Relaxed structures from a DFT study of MoP(PF3)2 adsorbed on Mo/N-terminated β-Mo2N(001)

They can include metastable forms and reference structures, such as a clean host or a free molecule. Learned potentials proposed many of the starting structures, and made any amorphous part.

A slab (F6Mo109N54P3), relaxed in rev-vdW-DF2 with the first 108 atoms held:
172
Lattice="12.7318 0 0 0 12.7318 0 0 0 27.5" pbc="T T F"
Mo 2.132 0 6
Mo 6.376 0 6
Mo 10.62 0 6
Mo 2.132 4.244 6
Mo 6.376 4.244 6
Mo 10.62 4.244 6
Mo 2.132 8.488 6
Mo 6.376 8.488 6
Mo 10.62 8.488 6
N 0.01 0 6.094
N 4.254 0 6.094
N 8.498 0 6.094
N 0.01 4.244 6.094
N 4.254 4.244 6.094
N 8.498 4.244 6.094
N 0.01 8.488 6.094
N 4.254 8.488 6.094
N 8.498 8.488 6.094
Mo 0.01 2.122 6.189
Mo 4.254 2.122 6.189
Mo 8.498 2.122 6.189
Mo 0.01 6.366 6.189
Mo 4.254 6.366 6.189
Mo 8.498 6.366 6.189
Mo 0.01 10.61 6.189
Mo 4.254 10.61 6.189
Mo 8.498 10.61 6.189
Mo 2.132 2.122 7.997
Mo 6.376 2.122 7.997
Mo 10.62 2.122 7.997
Mo 2.132 6.366 7.997
Mo 6.376 6.366 7.997
Mo 10.62 6.366 7.997
Mo 2.132 10.61 7.997
Mo 6.376 10.61 7.997
Mo 10.62 10.61 7.997
N 2.132 0 8.091
N 6.376 0 8.091
N 10.62 0 8.091
N 2.132 4.244 8.091
N 6.376 4.244 8.091
N 10.62 4.244 8.091
N 2.132 8.488 8.091
N 6.376 8.488 8.091
N 10.62 8.488 8.091
Mo 0.01 0 8.185
Mo 4.254 0 8.185
Mo 8.498 0 8.185
Mo 0.01 4.244 8.185
Mo 4.254 4.244 8.185
Mo 8.498 4.244 8.185
Mo 0.01 8.488 8.185
Mo 4.254 8.488 8.185
Mo 8.498 8.488 8.185
Mo 0.01 2.122 9.993
Mo 4.254 2.122 9.993
Mo 8.498 2.122 9.993
Mo 0.01 6.366 9.993
Mo 4.254 6.366 9.993
Mo 8.498 6.366 9.993
Mo 0.01 10.61 9.993
Mo 4.254 10.61 9.993
Mo 8.498 10.61 9.993
N 2.132 2.122 10.088
N 6.376 2.122 10.088
N 10.62 2.122 10.088
N 2.132 6.366 10.088
N 6.376 6.366 10.088
N 10.62 6.366 10.088
N 2.132 10.61 10.088
N 6.376 10.61 10.088
N 10.62 10.61 10.088
Mo 2.132 0 10.182
Mo 6.376 0 10.182
Mo 10.62 0 10.182
Mo 2.132 4.244 10.182
Mo 6.376 4.244 10.182
Mo 10.62 4.244 10.182
Mo 2.132 8.488 10.182
Mo 6.376 8.488 10.182
Mo 10.62 8.488 10.182
Mo 0.01 0 11.99
Mo 4.254 0 11.99
Mo 8.498 0 11.99
Mo 0.01 4.244 11.99
Mo 4.254 4.244 11.99
Mo 8.498 4.244 11.99
Mo 0.01 8.488 11.99
Mo 4.254 8.488 11.99
Mo 8.498 8.488 11.99
N 0.01 2.122 12.084
N 4.254 2.122 12.084
N 8.498 2.122 12.084
N 0.01 6.366 12.084
N 4.254 6.366 12.084
N 8.498 6.366 12.084
N 0.01 10.61 12.084
N 4.254 10.61 12.084
N 8.498 10.61 12.084
Mo 2.132 2.122 12.178
Mo 6.376 2.122 12.178
Mo 10.62 2.122 12.178
Mo 2.132 6.366 12.178
Mo 6.376 6.366 12.178
Mo 10.62 6.366 12.178
Mo 2.132 10.61 12.178
Mo 6.376 10.61 12.178
Mo 10.62 10.61 12.178
N 0.009 0.001 14.029
Mo 2.123 4.232 14.016
N 4.255 8.485 14.049
Mo 2.132 12.653 14.029
N 8.495 0.015 14.071
N 0 4.242 14.064
N 4.242 4.24 14.077
N 8.485 4.245 14.065
N 0.008 8.494 14.056
Mo 2.126 8.506 14.14
Mo 6.381 8.481 14.146
N 8.498 8.494 14.059
Mo 10.619 8.478 14.148
N 4.252 12.719 14.055
Mo 6.358 0.029 14.178
Mo 10.631 0.03 14.169
Mo 4.333 2.138 14.196
Mo 12.645 2.125 14.236
Mo 6.357 4.213 14.181
Mo 10.626 4.225 14.167
Mo 4.257 6.375 14.25
Mo 4.235 10.609 14.25
Mo 8.506 2.129 14.271
Mo 0.008 6.364 14.263
Mo 8.496 6.375 14.264
Mo 0.034 10.624 14.274
Mo 8.486 10.62 14.267
Mo 2.18 2.082 15.905
Mo 10.634 2.137 16.005
Mo 2.144 6.394 15.964
Mo 6.353 6.382 15.976
Mo 10.63 6.382 15.969
Mo 0.025 8.495 16.049
Mo 4.241 8.49 16.038
Mo 2.138 10.619 15.968
Mo 6.367 10.611 15.969
Mo 10.606 10.607 15.959
Mo 12.71 0.028 16.067
Mo 4.296 0.132 16.081
Mo 6.293 2.135 16.063
Mo 4.334 4.199 16.112
Mo 12.673 4.249 16.107
Mo 8.508 4.29 16.056
N 2.125 4.351 16.085
Mo 8.489 8.515 16.056
Mo 8.489 12.701 16.064
N 2.112 12.685 16.151
N 10.597 -0.001 16.314
N 10.589 4.271 16.345
N 2.133 8.518 16.315
N 6.364 8.495 16.313
N 10.624 8.492 16.31
N 6.407 12.708 16.335
N 6.448 4.3 16.355
P 4.032 2.153 17.589
Mo 1.963 3.549 17.994
F 0.171 0.564 18.235
F 11.327 2.303 18.298
P 0.256 2.271 18.682
F 12.656 1.887 20.193
P 2.848 3.877 20.185
F 4.365 4.291 20.373
F 2.202 5.006 21.088
F 2.831 2.713 21.253

A slab (F6Mo109N54P3), relaxed in rev-vdW-DF2 with the first 108 atoms held:
172
Lattice="12.7318 0 0 0 12.7318 0 0 0 27.5" pbc="T T F"
Mo 2.132 0 6
Mo 6.376 0 6
Mo 10.62 0 6
Mo 2.132 4.244 6
Mo 6.376 4.244 6
Mo 10.62 4.244 6
Mo 2.132 8.488 6
Mo 6.376 8.488 6
Mo 10.62 8.488 6
N 0.01 0 6.094
N 4.254 0 6.094
N 8.498 0 6.094
N 0.01 4.244 6.094
N 4.254 4.244 6.094
N 8.498 4.244 6.094
N 0.01 8.488 6.094
N 4.254 8.488 6.094
N 8.498 8.488 6.094
Mo 0.01 2.122 6.189
Mo 4.254 2.122 6.189
Mo 8.498 2.122 6.189
Mo 0.01 6.366 6.189
Mo 4.254 6.366 6.189
Mo 8.498 6.366 6.189
Mo 0.01 10.61 6.189
Mo 4.254 10.61 6.189
Mo 8.498 10.61 6.189
Mo 2.132 2.122 7.997
Mo 6.376 2.122 7.997
Mo 10.62 2.122 7.997
Mo 2.132 6.366 7.997
Mo 6.376 6.366 7.997
Mo 10.62 6.366 7.997
Mo 2.132 10.61 7.997
Mo 6.376 10.61 7.997
Mo 10.62 10.61 7.997
N 2.132 0 8.091
N 6.376 0 8.091
N 10.62 0 8.091
N 2.132 4.244 8.091
N 6.376 4.244 8.091
N 10.62 4.244 8.091
N 2.132 8.488 8.091
N 6.376 8.488 8.091
N 10.62 8.488 8.091
Mo 0.01 0 8.185
Mo 4.254 0 8.185
Mo 8.498 0 8.185
Mo 0.01 4.244 8.185
Mo 4.254 4.244 8.185
Mo 8.498 4.244 8.185
Mo 0.01 8.488 8.185
Mo 4.254 8.488 8.185
Mo 8.498 8.488 8.185
Mo 0.01 2.122 9.993
Mo 4.254 2.122 9.993
Mo 8.498 2.122 9.993
Mo 0.01 6.366 9.993
Mo 4.254 6.366 9.993
Mo 8.498 6.366 9.993
Mo 0.01 10.61 9.993
Mo 4.254 10.61 9.993
Mo 8.498 10.61 9.993
N 2.132 2.122 10.088
N 6.376 2.122 10.088
N 10.62 2.122 10.088
N 2.132 6.366 10.088
N 6.376 6.366 10.088
N 10.62 6.366 10.088
N 2.132 10.61 10.088
N 6.376 10.61 10.088
N 10.62 10.61 10.088
Mo 2.132 0 10.182
Mo 6.376 0 10.182
Mo 10.62 0 10.182
Mo 2.132 4.244 10.182
Mo 6.376 4.244 10.182
Mo 10.62 4.244 10.182
Mo 2.132 8.488 10.182
Mo 6.376 8.488 10.182
Mo 10.62 8.488 10.182
Mo 0.01 0 11.99
Mo 4.254 0 11.99
Mo 8.498 0 11.99
Mo 0.01 4.244 11.99
Mo 4.254 4.244 11.99
Mo 8.498 4.244 11.99
Mo 0.01 8.488 11.99
Mo 4.254 8.488 11.99
Mo 8.498 8.488 11.99
N 0.01 2.122 12.084
N 4.254 2.122 12.084
N 8.498 2.122 12.084
N 0.01 6.366 12.084
N 4.254 6.366 12.084
N 8.498 6.366 12.084
N 0.01 10.61 12.084
N 4.254 10.61 12.084
N 8.498 10.61 12.084
Mo 2.132 2.122 12.178
Mo 6.376 2.122 12.178
Mo 10.62 2.122 12.178
Mo 2.132 6.366 12.178
Mo 6.376 6.366 12.178
Mo 10.62 6.366 12.178
Mo 2.132 10.61 12.178
Mo 6.376 10.61 12.178
Mo 10.62 10.61 12.178
Mo 2.141 0.011 14.016
N 4.255 4.243 14.029
Mo 2.132 4.322 14.029
N 0.009 8.491 14.049
N 0.022 0.004 14.077
N 4.264 0.002 14.064
N 8.511 -0.001 14.065
N 8.501 4.229 14.071
N 0.012 4.257 14.055
Mo 2.138 8.47 14.14
N 4.256 8.482 14.057
Mo 6.376 8.498 14.148
N 8.498 8.482 14.059
Mo 10.615 8.495 14.146
Mo 6.37 0.019 14.166
Mo 10.639 0.031 14.181
Mo 4.351 2.119 14.237
Mo 12.663 2.106 14.196
Mo 6.365 4.214 14.169
Mo 10.638 4.215 14.178
Mo 0.029 6.366 14.25
Mo 0.007 10.601 14.25
Mo 8.49 2.115 14.271
Mo 4.23 6.352 14.274
Mo 8.51 6.356 14.267
Mo 4.255 10.612 14.263
Mo 8.5 10.601 14.264
Mo 2.083 2.162 15.904
Mo 6.362 2.106 16.005
Mo 2.126 6.357 15.968
Mo 6.39 6.369 15.959
Mo 10.629 6.364 15.969
Mo 0.023 8.486 16.038
Mo 4.239 8.48 16.049
Mo 2.119 10.583 15.964
Mo 6.366 10.593 15.969
Mo 10.642 10.594 15.976
Mo 12.661 0.045 16.111
Mo 10.703 2.109 16.063
Mo 12.701 4.112 16.082
Mo 4.287 4.216 16.067
Mo 8.507 4.275 16.064
Mo 8.506 8.461 16.056
N 2.139 12.626 16.084
Mo 4.323 12.727 16.107
Mo 8.488 12.686 16.056
N 2.153 4.291 16.151
N 6.399 4.245 16.315
N 10.589 4.268 16.335
N 2.131 8.459 16.315
N 6.372 8.483 16.31
N 10.632 8.481 16.313
N 6.407 12.704 16.344
N 10.548 12.676 16.355
P 0.234 2.089 17.59
Mo 2.304 0.693 17.994
F 4.094 3.678 18.235
F 5.672 1.94 18.298
P 4.011 1.971 18.682
P 1.438 0.357 20.191
F 4.343 2.354 20.193
F 12.654 12.672 20.393
F 2.094 11.956 21.081
F 1.463 1.515 21.265

A slab (F6Mo109N54P3), relaxed in rev-vdW-DF2 with the first 108 atoms held:
172
Lattice="12.7318 0 0 0 12.7318 0 0 0 27.5" pbc="T T F"
Mo 2.132 0 6
Mo 6.376 0 6
Mo 10.62 0 6
Mo 2.132 4.244 6
Mo 6.376 4.244 6
Mo 10.62 4.244 6
Mo 2.132 8.488 6
Mo 6.376 8.488 6
Mo 10.62 8.488 6
N 0.01 0 6.094
N 4.254 0 6.094
N 8.498 0 6.094
N 0.01 4.244 6.094
N 4.254 4.244 6.094
N 8.498 4.244 6.094
N 0.01 8.488 6.094
N 4.254 8.488 6.094
N 8.498 8.488 6.094
Mo 0.01 2.122 6.189
Mo 4.254 2.122 6.189
Mo 8.498 2.122 6.189
Mo 0.01 6.366 6.189
Mo 4.254 6.366 6.189
Mo 8.498 6.366 6.189
Mo 0.01 10.61 6.189
Mo 4.254 10.61 6.189
Mo 8.498 10.61 6.189
Mo 2.132 2.122 7.997
Mo 6.376 2.122 7.997
Mo 10.62 2.122 7.997
Mo 2.132 6.366 7.997
Mo 6.376 6.366 7.997
Mo 10.62 6.366 7.997
Mo 2.132 10.61 7.997
Mo 6.376 10.61 7.997
Mo 10.62 10.61 7.997
N 2.132 0 8.091
N 6.376 0 8.091
N 10.62 0 8.091
N 2.132 4.244 8.091
N 6.376 4.244 8.091
N 10.62 4.244 8.091
N 2.132 8.488 8.091
N 6.376 8.488 8.091
N 10.62 8.488 8.091
Mo 0.01 0 8.185
Mo 4.254 0 8.185
Mo 8.498 0 8.185
Mo 0.01 4.244 8.185
Mo 4.254 4.244 8.185
Mo 8.498 4.244 8.185
Mo 0.01 8.488 8.185
Mo 4.254 8.488 8.185
Mo 8.498 8.488 8.185
Mo 0.01 2.122 9.993
Mo 4.254 2.122 9.993
Mo 8.498 2.122 9.993
Mo 0.01 6.366 9.993
Mo 4.254 6.366 9.993
Mo 8.498 6.366 9.993
Mo 0.01 10.61 9.993
Mo 4.254 10.61 9.993
Mo 8.498 10.61 9.993
N 2.132 2.122 10.088
N 6.376 2.122 10.088
N 10.62 2.122 10.088
N 2.132 6.366 10.088
N 6.376 6.366 10.088
N 10.62 6.366 10.088
N 2.132 10.61 10.088
N 6.376 10.61 10.088
N 10.62 10.61 10.088
Mo 2.132 0 10.182
Mo 6.376 0 10.182
Mo 10.62 0 10.182
Mo 2.132 4.244 10.182
Mo 6.376 4.244 10.182
Mo 10.62 4.244 10.182
Mo 2.132 8.488 10.182
Mo 6.376 8.488 10.182
Mo 10.62 8.488 10.182
Mo 0.01 0 11.99
Mo 4.254 0 11.99
Mo 8.498 0 11.99
Mo 0.01 4.244 11.99
Mo 4.254 4.244 11.99
Mo 8.498 4.244 11.99
Mo 0.01 8.488 11.99
Mo 4.254 8.488 11.99
Mo 8.498 8.488 11.99
N 0.01 2.122 12.084
N 4.254 2.122 12.084
N 8.498 2.122 12.084
N 0.01 6.366 12.084
N 4.254 6.366 12.084
N 8.498 6.366 12.084
N 0.01 10.61 12.084
N 4.254 10.61 12.084
N 8.498 10.61 12.084
Mo 2.132 2.122 12.178
Mo 6.376 2.122 12.178
Mo 10.62 2.122 12.178
Mo 2.132 6.366 12.178
Mo 6.376 6.366 12.178
Mo 10.62 6.366 12.178
Mo 2.132 10.61 12.178
Mo 6.376 10.61 12.178
Mo 10.62 10.61 12.178
N 4.253 0.005 14.035
Mo 2.134 4.245 14.011
N 0.015 8.487 14.05
Mo 2.124 12.672 14.043
N 8.499 0.013 14.071
N 0.02 4.247 14.076
N 4.262 4.249 14.057
N 8.509 4.246 14.07
Mo 2.138 8.495 14.149
N 4.259 8.497 14.058
N 8.5 8.495 14.06
Mo 10.616 8.484 14.144
N 0.007 12.719 14.055
Mo 6.362 0.018 14.172
Mo 10.64 0.025 14.177
Mo 4.359 2.129 14.234
Mo 12.695 2.142 14.202
Mo 6.367 4.229 14.168
Mo 10.637 4.211 14.176
Mo 6.376 8.482 14.15
Mo 8.477 2.13 14.266
Mo 0.019 6.38 14.252
Mo 4.249 6.365 14.265
Mo 8.498 6.377 14.262
Mo 0.029 10.614 14.253
Mo 4.238 10.626 14.277
Mo 8.513 10.621 14.266
Mo 2.111 2.088 15.904
Mo 6.409 2.131 15.983
Mo 2.116 6.367 15.983
Mo 6.374 6.373 15.964
Mo 10.648 6.381 15.968
Mo 0.009 8.503 16.039
Mo 2.137 10.619 15.968
Mo 6.395 10.603 15.967
Mo 10.634 10.612 15.972
Mo 4.281 0.057 16.063
Mo 12.705 0.144 16.084
Mo 10.706 2.137 16.054
Mo 4.307 4.239 16.086
Mo 12.627 4.214 16.112
N 2.128 4.317 16.073
Mo 8.476 4.286 16.061
Mo 4.235 8.504 16.051
Mo 8.5 8.518 16.057
Mo 8.5 12.717 16.065
N 2.152 12.685 16.163
N 6.39 0.006 16.334
N 2.121 8.511 16.312
N 6.366 8.486 16.315
N 10.623 8.494 16.314
N 10.586 12.71 16.331
N 6.391 4.252 16.362
N 10.527 4.301 16.359
P 0.186 2.188 17.608
Mo 2.159 3.696 18.032
F 3.951 0.666 18.3
P 3.721 2.261 18.848
F 5.312 2.526 18.801
F 3.241 7.011 18.852
P 3.327 5.416 19.115
F 4.908 5.403 19.327
F 3.713 1.773 20.367
F 2.934 5.539 20.662

A slab (F6Mo109N54P3), relaxed in rev-vdW-DF2 with the first 108 atoms held:
172
Lattice="12.7318 0 0 0 12.7318 0 0 0 27.5" pbc="T T F"
Mo 2.132 0 6
Mo 6.376 0 6
Mo 10.62 0 6
Mo 2.132 4.244 6
Mo 6.376 4.244 6
Mo 10.62 4.244 6
Mo 2.132 8.488 6
Mo 6.376 8.488 6
Mo 10.62 8.488 6
N 0.01 0 6.094
N 4.254 0 6.094
N 8.498 0 6.094
N 0.01 4.244 6.094
N 4.254 4.244 6.094
N 8.498 4.244 6.094
N 0.01 8.488 6.094
N 4.254 8.488 6.094
N 8.498 8.488 6.094
Mo 0.01 2.122 6.189
Mo 4.254 2.122 6.189
Mo 8.498 2.122 6.189
Mo 0.01 6.366 6.189
Mo 4.254 6.366 6.189
Mo 8.498 6.366 6.189
Mo 0.01 10.61 6.189
Mo 4.254 10.61 6.189
Mo 8.498 10.61 6.189
Mo 2.132 2.122 7.997
Mo 6.376 2.122 7.997
Mo 10.62 2.122 7.997
Mo 2.132 6.366 7.997
Mo 6.376 6.366 7.997
Mo 10.62 6.366 7.997
Mo 2.132 10.61 7.997
Mo 6.376 10.61 7.997
Mo 10.62 10.61 7.997
N 2.132 0 8.091
N 6.376 0 8.091
N 10.62 0 8.091
N 2.132 4.244 8.091
N 6.376 4.244 8.091
N 10.62 4.244 8.091
N 2.132 8.488 8.091
N 6.376 8.488 8.091
N 10.62 8.488 8.091
Mo 0.01 0 8.185
Mo 4.254 0 8.185
Mo 8.498 0 8.185
Mo 0.01 4.244 8.185
Mo 4.254 4.244 8.185
Mo 8.498 4.244 8.185
Mo 0.01 8.488 8.185
Mo 4.254 8.488 8.185
Mo 8.498 8.488 8.185
Mo 0.01 2.122 9.993
Mo 4.254 2.122 9.993
Mo 8.498 2.122 9.993
Mo 0.01 6.366 9.993
Mo 4.254 6.366 9.993
Mo 8.498 6.366 9.993
Mo 0.01 10.61 9.993
Mo 4.254 10.61 9.993
Mo 8.498 10.61 9.993
N 2.132 2.122 10.088
N 6.376 2.122 10.088
N 10.62 2.122 10.088
N 2.132 6.366 10.088
N 6.376 6.366 10.088
N 10.62 6.366 10.088
N 2.132 10.61 10.088
N 6.376 10.61 10.088
N 10.62 10.61 10.088
Mo 2.132 0 10.182
Mo 6.376 0 10.182
Mo 10.62 0 10.182
Mo 2.132 4.244 10.182
Mo 6.376 4.244 10.182
Mo 10.62 4.244 10.182
Mo 2.132 8.488 10.182
Mo 6.376 8.488 10.182
Mo 10.62 8.488 10.182
Mo 0.01 0 11.99
Mo 4.254 0 11.99
Mo 8.498 0 11.99
Mo 0.01 4.244 11.99
Mo 4.254 4.244 11.99
Mo 8.498 4.244 11.99
Mo 0.01 8.488 11.99
Mo 4.254 8.488 11.99
Mo 8.498 8.488 11.99
N 0.01 2.122 12.084
N 4.254 2.122 12.084
N 8.498 2.122 12.084
N 0.01 6.366 12.084
N 4.254 6.366 12.084
N 8.498 6.366 12.084
N 0.01 10.61 12.084
N 4.254 10.61 12.084
N 8.498 10.61 12.084
Mo 2.132 2.122 12.178
Mo 6.376 2.122 12.178
Mo 10.62 2.122 12.178
Mo 2.132 6.366 12.178
Mo 6.376 6.366 12.178
Mo 10.62 6.366 12.178
Mo 2.132 10.61 12.178
Mo 6.376 10.61 12.178
Mo 10.62 10.61 12.178
N 4.253 0.005 14.035
Mo 2.134 4.245 14.012
N 0.015 8.487 14.05
Mo 2.124 12.671 14.044
N 8.499 0.013 14.071
N 0.02 4.247 14.076
N 4.262 4.249 14.057
N 8.509 4.246 14.07
Mo 2.138 8.495 14.149
N 4.259 8.497 14.058
N 8.5 8.495 14.06
Mo 10.616 8.484 14.144
N 0.007 12.719 14.054
Mo 6.363 0.018 14.171
Mo 10.64 0.024 14.176
Mo 4.359 2.129 14.233
Mo 12.694 2.142 14.202
Mo 6.367 4.23 14.168
Mo 10.637 4.211 14.176
Mo 6.376 8.482 14.15
Mo 8.477 2.13 14.266
Mo 0.019 6.38 14.252
Mo 4.249 6.365 14.265
Mo 8.499 6.377 14.262
Mo 0.03 10.614 14.253
Mo 4.238 10.626 14.277
Mo 8.513 10.621 14.266
Mo 2.111 2.088 15.903
Mo 6.41 2.13 15.982
Mo 2.116 6.368 15.983
Mo 6.374 6.373 15.965
Mo 10.648 6.381 15.969
Mo 0.009 8.502 16.039
Mo 2.137 10.619 15.969
Mo 6.395 10.604 15.967
Mo 10.634 10.612 15.972
Mo 4.28 0.057 16.063
Mo 12.706 0.144 16.084
Mo 10.707 2.137 16.055
Mo 4.307 4.238 16.086
Mo 12.627 4.213 16.112
N 2.129 4.317 16.074
Mo 8.476 4.285 16.061
Mo 4.235 8.503 16.051
Mo 8.5 8.519 16.057
Mo 8.499 12.717 16.065
N 2.152 12.685 16.164
N 6.389 0.006 16.334
N 2.121 8.51 16.313
N 6.366 8.486 16.316
N 10.623 8.494 16.314
N 10.586 12.709 16.331
N 6.391 4.252 16.363
N 10.527 4.301 16.359
P 0.185 2.187 17.609
Mo 2.158 3.693 18.032
F 3.953 0.665 18.3
F 5.307 2.524 18.815
P 3.717 2.258 18.851
F 3.236 7.008 18.858
P 3.325 5.413 19.118
F 4.906 5.403 19.329
F 3.697 1.764 20.368
F 2.932 5.533 20.665
